Relaxed structures from a DFT study of Ga on P's site at the P core of the 90° Shockley partial in InP (F-43m)

They can include metastable forms and reference structures, such as a clean host or a free molecule. Learned potentials proposed many of the starting structures, and made any amorphous part.

The defect in the dipole's cell (GaIn288P287), relaxed in r2SCAN:
576
Lattice="20.4103 -20.5032 0.021 22.9027 20.5032 -0.0398 0 0 16.707" pbc="T T T"
P 11.416 -10.681 0.02
P 21.133 -7.264 0.004
P 28.312 -7.251 -0.001
In 8.95 -6.382 0.01
In 23.542 -6.398 0.001
In 30.713 -6.399 0.016
P 37.708 -3.934 0.006
P 8.852 -3.822 0.005
P 23.679 -3.84 0
P 30.8 -3.838 0.001
In 18.92 -2.99 0
P 19.324 -0.452 0.006
In 1.11 0.429 -0.002
In 8.183 0.412 -0.002
P 36.88 2.933 0
P 22.063 2.985 -0.009
In 17.379 3.903 -0.008
In 24.487 3.857 -0.014
In 39.287 3.85 -0.024
P 31.879 6.342 0.031
P 17.441 6.444 0.001
P 24.597 6.415 -0.008
In 34.301 7.232 -0.011
In 19.835 7.281 -0.008
In 27.021 7.257 -0.006
P 12.648 9.806 -0.021
P 19.844 9.831 -0.001
P 27.053 9.82 -0.01
In 15.044 10.64 0.024
In 22.239 10.691 -0.013
In 29.474 10.67 0.001
P 22.185 13.248 -0.019
P 29.441 13.237 -0.02
In 17.399 14.028 -0.006
In 24.588 14.1 -0.025
In 19.65 17.492 -0.025
P 3.538 -0.446 0.052
In 31.863 3.75 0.077
P 15.009 13.186 0.076
In 14.541 0.599 0.195
In 33.211 -3.039 0.265
P 34.026 -0.605 0.993
In 12.031 0.631 1.415
P 36.094 -0.639 1.817
P 12.738 -3.711 1.939
In 12.667 -6.3 2.034
P 30.042 -0.483 2.002
In 25.332 0.45 2.015
P 11.429 3.065 1.995
In 6.764 3.893 2.015
In 13.793 3.965 2.036
In 9.068 7.295 2.026
P 17.632 -17.507 2.094
In 20.038 -16.645 2.096
P 19.916 -14.092 2.093
P 27.091 -14.065 2.071
In 15.024 -13.274 2.098
In 22.319 -13.235 2.089
P 15.034 -10.691 2.093
P 22.289 -10.68 2.088
P 29.451 -10.67 2.076
In 31.861 -9.884 2.083
In 10.214 -9.779 2.111
In 17.46 -9.829 2.095
In 24.687 -9.814 2.087
P 17.513 -7.261 2.1
P 24.724 -7.261 2.085
P 31.848 -7.349 2.085
P 10.231 -7.188 2.097
In 19.94 -6.408 2.094
In 27.125 -6.41 2.082
P 27.231 -3.855 2.072
P 5.221 -3.826 2.099
P 20.086 -3.848 2.1
In 36.54 -3.16 2.122
In 22.512 -2.971 2.085
In 29.632 -3.023 2.085
In 7.643 -2.948 2.127
In 15.269 -2.942 2.063
P 15.845 -0.444 2.143
P 22.897 -0.428 2.073
In 4.769 0.434 2.113
In 18.233 0.425 2.121
In 40.884 0.45 2.059
P 4.402 2.979 2.07
P 18.493 2.978 2.084
P 25.695 2.994 2.069
In 35.539 3.706 2.083
In 20.892 3.85 2.083
In 28.157 3.825 2.072
P 35.506 6.309 2.069
P 21.001 6.407 2.083
P 28.237 6.393 2.083
P 13.841 6.492 2.076
In 30.676 7.226 2.121
In 16.25 7.273 2.088
In 23.404 7.275 2.08
P 16.248 9.815 2.107
P 23.436 9.836 2.078
P 30.705 9.812 2.091
In 18.642 10.663 2.09
In 25.847 10.691 2.077
P 18.593 13.212 2.092
P 25.812 13.254 2.067
In 20.978 14.083 2.075
In 28.227 14.113 2.069
P 20.853 16.638 2.062
In 23.237 17.508 2.051
P 22.876 20.057 2.056
In 34.231 -6.528 2.213
P 7.235 -0.399 2.211
P 33.024 2.884 2.236
P 34.176 -3.996 2.389
In 32.356 0.411 2.655
P 12.168 -0.392 3.853
In 28.827 0.423 4.038
In 37.133 0.426 4.02
In 11.605 -2.9 4.093
P 26.431 -0.434 4.133
P 39.608 -0.438 4.075
P 14.901 2.985 4.119
P 7.913 3.126 4.146
In 39.292 3.84 4.134
In 10.304 3.968 4.092
P 10.262 6.498 4.121
P 24.451 16.645 4.143
In 19.656 17.524 4.14
P 21.239 -17.517 4.182
In 23.632 -16.65 4.179
P 16.279 -14.103 4.18
P 23.51 -14.1 4.178
In 18.697 -13.246 4.179
In 25.902 -13.242 4.17
P 11.419 -10.687 4.193
P 18.678 -10.686 4.178
P 25.858 -10.694 4.174
In 28.253 -9.859 4.168
In 13.831 -9.776 4.172
In 21.091 -9.829 4.176
P 21.141 -7.271 4.175
P 28.251 -7.322 4.173
P 13.857 -7.187 4.151
In 30.665 -6.581 4.181
In 16.309 -6.373 4.185
In 23.547 -6.4 4.171
In 9.026 -6.272 4.189
P 30.64 -4.062 4.161
P 37.728 -3.918 4.219
P 16.421 -3.808 4.193
P 23.686 -3.845 4.167
P 9.052 -3.661 4.188
In 3.949 -3 4.181
In 18.89 -2.972 4.182
In 26.094 -2.98 4.159
P 3.567 -0.452 4.173
P 19.321 -0.436 4.241
In 1.157 0.437 4.16
In 14.628 0.424 4.197
In 21.752 0.438 4.185
P 29.349 2.947 4.183
P 22.073 2.987 4.168
P 36.859 2.969 4.153
In 17.305 3.832 4.162
In 24.495 3.86 4.156
P 31.876 6.348 4.237
P 17.403 6.388 4.175
P 24.609 6.422 4.165
In 19.803 7.247 4.17
In 34.307 7.225 4.162
In 12.662 7.306 4.166
In 27.031 7.278 4.165
P 12.643 9.84 4.171
P 19.83 9.802 4.173
P 27.076 9.848 4.163
In 15.056 10.621 4.205
In 22.226 10.674 4.168
In 29.499 10.719 4.169
P 22.182 13.231 4.162
P 29.503 13.304 4.154
In 17.406 14.035 4.19
In 24.582 14.089 4.155
In 8.267 0.618 4.319
In 31.847 3.766 4.321
P 15.034 13.155 4.253
In 32.932 -3.121 4.467
P 32.243 -0.636 5.126
In 10.967 0.628 5.821
P 30.167 -0.628 5.955
P 36.141 -0.502 6.142
In 29.588 -3.122 6.24
In 40.842 0.436 6.162
In 25.339 0.461 6.244
P 11.422 3.091 6.196
In 20.881 3.842 6.25
In 13.842 3.88 6.236
In 28.126 3.85 6.245
P 13.832 6.429 6.242
In 9.07 7.293 6.224
P 25.808 13.243 6.243
In 20.981 14.091 6.248
In 28.223 14.097 6.24
P 20.853 16.65 6.23
In 23.237 17.521 6.229
P 22.875 20.072 6.199
P 17.61 -17.516 6.266
In 20.024 -16.658 6.268
P 19.906 -14.101 6.27
P 27.09 -14.059 6.271
In 15.069 -13.227 6.269
In 22.311 -13.246 6.268
P 15.052 -10.658 6.256
P 22.279 -10.689 6.267
P 29.453 -10.669 6.26
In 31.858 -9.865 6.287
In 10.216 -9.781 6.28
In 17.478 -9.818 6.265
In 24.677 -9.823 6.259
P 17.529 -7.257 6.258
P 24.709 -7.272 6.263
P 31.847 -7.329 6.295
P 10.229 -7.19 6.278
In 19.954 -6.406 6.262
In 27.111 -6.44 6.264
In 12.667 -6.312 6.262
P 20.1 -3.851 6.256
P 27.19 -3.889 6.262
P 5.213 -3.846 6.263
P 12.732 -3.719 6.261
In 7.633 -2.966 6.262
In 22.526 -2.977 6.257
In 36.513 -3.048 6.274
In 15.239 -2.916 6.3
P 7.075 -0.445 6.31
P 22.928 -0.437 6.259
In 4.672 0.441 6.27
In 18.077 0.435 6.304
P 4.399 2.99 6.251
P 18.47 2.977 6.256
P 25.68 3.005 6.252
In 35.641 3.836 6.279
In 6.764 3.902 6.271
P 20.995 6.401 6.258
P 28.228 6.413 6.259
P 35.557 6.4 6.254
In 16.236 7.247 6.268
In 23.401 7.268 6.251
In 30.661 7.261 6.301
P 16.247 9.791 6.287
P 23.434 9.828 6.255
P 30.699 9.836 6.266
In 18.642 10.644 6.264
In 25.847 10.681 6.252
P 18.606 13.192 6.267
In 34.241 -6.524 6.354
P 15.603 -0.371 6.404
P 33.221 2.936 6.413
P 34.196 -3.985 6.463
In 33.85 0.457 6.808
P 10.542 -0.465 8.093
In 29.112 0.428 8.206
In 37.361 0.399 8.184
In 25.895 -13.193 8.346
P 25.875 -10.648 8.348
In 28.278 -9.806 8.345
P 13.891 -7.233 8.327
In 16.332 -6.399 8.349
P 37.708 -3.932 8.346
P 16.476 -3.843 8.342
P 23.69 -3.837 8.349
In 18.923 -2.988 8.348
In 26.098 -2.954 8.346
In 11.28 -2.946 8.268
P 19.329 -0.451 8.334
P 39.756 -0.454 8.284
P 26.612 -0.427 8.257
In 1.143 0.43 8.347
In 21.737 0.441 8.32
P 36.882 2.935 8.35
P 7.934 3 8.338
P 22.062 2.988 8.34
P 29.388 2.974 8.305
P 15.001 3.109 8.345
In 39.291 3.85 8.327
In 10.287 3.929 8.315
In 24.485 3.864 8.339
P 24.596 6.42 8.345
P 10.254 6.465 8.309
In 34.304 7.243 8.347
In 12.659 7.266 8.334
P 12.649 9.803 8.341
P 27.053 9.824 8.346
In 22.241 10.694 8.344
P 29.441 13.241 8.339
P 22.191 13.251 8.339
In 17.401 14.026 8.345
In 24.594 14.104 8.333
P 24.469 16.662 8.317
In 19.649 17.494 8.321
P 21.229 -17.521 8.356
In 23.621 -16.653 8.361
P 16.281 -14.092 8.362
P 23.515 -14.096 8.355
In 18.699 -13.239 8.361
P 11.417 -10.674 8.375
P 18.676 -10.677 8.358
In 13.841 -9.806 8.352
In 21.09 -9.822 8.356
P 21.137 -7.262 8.357
P 28.305 -7.256 8.354
In 8.952 -6.387 8.372
In 23.547 -6.396 8.354
In 30.707 -6.418 8.373
P 30.782 -3.859 8.365
P 8.857 -3.826 8.375
In 3.975 -2.984 8.361
P 3.584 -0.436 8.393
In 8.175 0.439 8.425
In 17.38 3.906 8.353
P 17.441 6.446 8.358
P 31.88 6.357 8.381
In 19.835 7.283 8.35
In 27.02 7.261 8.352
P 19.845 9.832 8.357
In 15.05 10.621 8.375
In 29.473 10.674 8.359
P 15.019 13.162 8.416
In 31.873 3.772 8.456
In 33.19 -3.077 8.616
In 14.538 0.599 8.557
P 33.927 -0.613 9.222
In 12.059 0.606 9.838
P 35.994 -0.635 10.097
P 12.755 -3.729 10.29
In 25.348 0.448 10.333
P 17.63 -17.508 10.444
In 20.036 -16.648 10.446
P 19.915 -14.094 10.445
P 27.082 -14.048 10.422
In 22.319 -13.238 10.443
P 15.037 -10.688 10.446
P 22.287 -10.682 10.441
P 29.446 -10.666 10.432
In 31.856 -9.884 10.444
In 17.462 -9.826 10.448
In 24.686 -9.815 10.441
P 31.842 -7.35 10.447
P 24.721 -7.263 10.44
In 19.941 -6.405 10.446
In 27.121 -6.408 10.438
In 12.672 -6.312 10.386
P 27.226 -3.857 10.43
P 20.088 -3.845 10.449
In 36.524 -3.143 10.446
In 22.515 -2.969 10.433
In 29.619 -3.007 10.446
In 15.28 -2.933 10.413
P 30.053 -0.486 10.351
P 22.907 -0.427 10.403
In 40.86 0.446 10.393
P 4.39 2.979 10.426
P 11.426 3.046 10.381
P 18.505 2.982 10.438
P 25.703 2.992 10.411
In 35.522 3.716 10.428
In 28.169 3.816 10.425
In 6.744 3.914 10.4
In 20.9 3.853 10.437
In 13.788 3.954 10.409
P 35.511 6.317 10.421
P 21.005 6.409 10.439
P 28.242 6.388 10.43
P 13.842 6.484 10.439
In 9.061 7.301 10.392
In 16.25 7.27 10.448
In 23.407 7.277 10.438
P 23.438 9.837 10.435
P 30.706 9.812 10.446
In 18.639 10.665 10.445
In 25.849 10.692 10.434
P 18.591 13.215 10.446
P 25.815 13.255 10.425
In 20.975 14.088 10.429
In 28.229 14.117 10.431
P 20.847 16.643 10.412
In 23.232 17.512 10.403
P 22.864 20.06 10.386
In 15.028 -13.27 10.452
In 10.215 -9.778 10.47
P 17.514 -7.258 10.452
P 10.232 -7.187 10.458
In 34.237 -6.57 10.55
P 5.227 -3.823 10.461
In 7.646 -2.926 10.498
P 15.894 -0.443 10.471
In 4.782 0.436 10.487
In 18.268 0.427 10.46
In 30.68 7.225 10.481
P 16.247 9.812 10.466
P 7.231 -0.385 10.614
P 33.042 2.863 10.562
P 34.191 -4.045 10.705
In 32.414 0.347 11.073
P 12.32 -0.428 12.21
In 11.638 -2.893 12.444
P 39.572 -0.435 12.406
In 28.796 0.413 12.387
In 37.071 0.42 12.364
P 21.228 -17.518 12.536
In 23.622 -16.653 12.537
P 16.276 -14.109 12.534
P 23.509 -14.101 12.533
In 18.694 -13.25 12.532
In 25.899 -13.235 12.528
P 11.421 -10.691 12.548
P 18.676 -10.689 12.531
P 25.859 -10.686 12.529
In 13.831 -9.778 12.527
In 21.089 -9.831 12.53
In 28.254 -9.846 12.524
P 21.136 -7.273 12.529
P 28.256 -7.307 12.529
P 13.859 -7.19 12.507
In 30.666 -6.537 12.536
In 16.309 -6.37 12.537
In 23.542 -6.401 12.526
In 9.029 -6.251 12.547
P 30.657 -4.014 12.527
P 16.424 -3.805 12.546
P 23.677 -3.848 12.52
In 3.938 -2.996 12.537
In 18.893 -2.969 12.533
In 26.084 -2.978 12.516
P 3.537 -0.452 12.52
P 26.393 -0.433 12.464
In 1.134 0.435 12.502
In 21.773 0.435 12.53
P 29.357 2.938 12.528
P 14.923 2.974 12.476
P 22.084 2.985 12.518
P 36.844 2.967 12.495
P 7.876 3.111 12.497
In 17.314 3.834 12.517
In 39.28 3.831 12.484
In 24.507 3.851 12.507
In 10.262 3.955 12.475
P 17.409 6.391 12.533
P 24.616 6.415 12.516
P 10.257 6.493 12.475
In 19.806 7.25 12.525
In 34.305 7.22 12.518
In 12.655 7.303 12.525
In 27.039 7.271 12.517
P 12.642 9.839 12.527
P 19.83 9.805 12.528
P 27.081 9.844 12.516
In 22.225 10.675 12.523
In 29.504 10.72 12.525
P 22.177 13.233 12.516
P 29.51 13.305 12.51
In 17.397 14.051 12.537
In 24.577 14.089 12.51
P 24.441 16.645 12.495
In 19.64 17.53 12.485
P 37.708 -3.901 12.556
P 9.066 -3.64 12.552
P 19.341 -0.436 12.59
In 14.713 0.403 12.55
P 31.881 6.328 12.585
In 15.054 10.622 12.564
P 15.03 13.158 12.611
In 32.995 -3.096 12.747
In 8.359 0.594 12.732
In 31.874 3.73 12.665
Ga 32.197 -0.583 13.599
In 10.843 0.595 13.994
P 29.97 -0.586 14.395
In 40.819 0.43 14.501
P 11.434 3.04 14.529
P 22.856 20.072 14.544
P 17.598 -17.519 14.618
In 20.013 -16.662 14.622
P 19.902 -14.105 14.624
P 27.085 -14.056 14.628
In 15.065 -13.23 14.623
In 22.309 -13.249 14.623
P 15.051 -10.66 14.612
P 22.276 -10.693 14.622
P 29.453 -10.661 14.612
In 10.216 -9.782 14.633
In 17.476 -9.818 14.618
In 24.674 -9.828 14.616
In 31.856 -9.849 14.636
P 17.525 -7.257 14.612
P 24.702 -7.278 14.619
P 31.848 -7.312 14.643
P 10.231 -7.191 14.63
In 19.95 -6.406 14.616
In 27.102 -6.441 14.621
In 12.668 -6.31 14.618
P 5.203 -3.854 14.612
P 20.095 -3.85 14.612
P 27.176 -3.898 14.617
P 12.736 -3.722 14.624
In 29.561 -3.08 14.605
In 22.52 -2.978 14.612
In 36.529 -3.029 14.638
In 7.61 -2.93 14.612
P 36.2 -0.49 14.55
P 22.921 -0.439 14.621
In 4.621 0.429 14.638
In 25.335 0.454 14.599
P 4.382 2.986 14.609
P 18.481 2.975 14.609
P 25.686 2.999 14.606
In 20.891 3.838 14.602
In 28.136 3.841 14.591
In 35.619 3.818 14.63
In 6.75 3.9 14.606
In 13.823 3.867 14.574
P 13.836 6.421 14.592
P 21 6.398 14.61
P 28.233 6.406 14.612
P 35.557 6.389 14.607
In 30.669 7.246 14.649
In 9.064 7.299 14.572
In 16.233 7.251 14.622
In 23.406 7.262 14.602
P 16.244 9.797 14.648
P 23.435 9.823 14.606
P 30.702 9.826 14.618
In 18.638 10.65 14.616
In 25.846 10.675 14.603
P 18.596 13.2 14.615
P 25.804 13.237 14.594
In 20.973 14.094 14.6
In 28.217 14.094 14.59
P 20.837 16.652 14.578
In 23.223 17.521 14.579
In 34.241 -6.5 14.709
In 15.241 -2.918 14.655
P 6.984 -0.441 14.65
In 18.107 0.432 14.664
P 34.202 -3.955 14.808
P 15.644 -0.38 14.775
P 33.223 2.894 14.769
In 33.866 0.351 15.275
P 10.562 -0.444 16.361
In 11.267 -2.911 16.611
In 29.03 0.429 16.561
In 37.412 0.406 16.576
In 10.289 3.919 16.612
P 10.255 6.46 16.65
P 21.222 -17.52 16.712
In 23.615 -16.653 16.712
P 16.281 -14.093 16.716
P 23.515 -14.095 16.711
In 18.698 -13.239 16.715
In 25.898 -13.197 16.703
P 18.674 -10.678 16.712
P 25.879 -10.649 16.705
In 13.837 -9.807 16.707
In 21.087 -9.823 16.71
In 28.281 -9.802 16.7
P 13.888 -7.231 16.686
In 16.329 -6.401 16.706
P 16.473 -3.845 16.703
In 3.964 -2.987 16.705
In 26.086 -2.957 16.698
P 39.796 -0.455 16.657
P 26.556 -0.425 16.653
In 21.736 0.438 16.69
P 7.939 2.984 16.664
P 29.37 2.97 16.674
P 15 3.108 16.687
In 12.658 7.268 16.673
P 24.458 16.657 16.665
